Calculated properties

Stillinger-Weber (force field) run on rhombohedral Se2Te3Zn5 (No. 160) finished: bulk modulus = 73 GPa
mBJ run on rhombohedral Ge3Ru4Si (No. 146) finished: theoretical smallest direct gap = 0.289 eV
PET-OMat-S (machine-learned potential) run on tetragonal Ga6NbTa (No. 123), +3% isotropic strain within the (001) plane finished: mean atomic volume = 16.8 Å3/atom
PBE run on rhombohedral Hf3N8Sn3 (No. 166) (remark: doubtful: it includes the strain energy of another functional's geometry) finished: ΔE_f = -0.73 eV atom⁻¹
r2SCAN0 run on zinc-blende InP (F-43m), +2.4% biaxial strain in the (001) plane finished: theoretical smallest direct gap = 2.083 eV; vs lab value: unstrained InP (zinc-blende, F-43m): band gap = 1.29 eV
PBE run on Sr2MgB2O6 (C2/m) finished: electron band mass = 0.49 m_0
LDA run on rhombohedral InO4ScZn (No. 160), +2% isotropic strain within the (0001) plane finished: lattice parameter along the a axis = 3.438 Å, cell length c = 25.62 Å, density = 5.491 g/cm^3, average nearest-neighbour interatomic distance = 2.023 Å, shortest Sc–neighbor distance in the first coordination shell = 1.985 Å, first-shell Sc bond distance (max.) = 2.100 Å
PET-OMAD-S (machine-learned potential) run on tetragonal Sn4Te5Zn (No. 139) finished: mean atomic volume = 29.3 Å3/atom